DFT results

| crystal | symmetry | theory | remark | result |
|---|---|---|---|---|
| Ni10SnGe | C2/m | HSE06 | doubtful: it relaxed to a cell whose proportions differ from the given one's by over 8% | calculated band gap 0.00 eV |
| Y3Ag2AuCu3In3 | Imm2 | SOGGA | - | volume 18.8 Å³ per atom |